| formula | symmetry | system | theory | remark | result |
|---|---|---|---|---|---|
| Ta-W-Mn compound Ta2WMn | Fm-3m | (1 1 0) facet, 6.6 Å film | GGA-PBEsol | - | average nearest-neighbor distance 2.666 Å; extent of the slab's atomic coordinates along the surface normal 4.384 Å; minimum interatomic distance 2.629 Å |
| Lu2Cu2Co2As3P | C2 | - | SOGGA | doubtful: it includes the strain energy of another functional's geometry | mixing energy relative to LuCuCoP2 and LuCuCoAs2 in the I-4m2 structure 4.209 meV/atom |